{"compound": "CaAu2Zn3", "space_group": "P6/mmm", "method": "r2SCAN", "compression modulus [GPa]": 91}
{"compound": "HfFeSi", "space_group": "Pnma", "method": "r2SCAN", "compression modulus [GPa]": 166}